DFT results

crystal  symmetry  functional  VRH shear modulus G [GPa]  isotropic Young's modulus in the Voigt–Reuss–Hill (VRH) scheme [GPa]  elastic tensor component C11 [GPa]  elastic tensor component C12 [GPa]  elastic tensor component C13 [GPa]  elastic tensor component C33 [GPa]
Cd2AsCl  P3m1  AM05  7.25  20.06  60.74  48.57  15.41  25.21
KYMo₂O₆  P4/mmm  MACE-MPA-0 (machine-learned potential)  57.86  154.3  213.0  109.1  115.0  306.6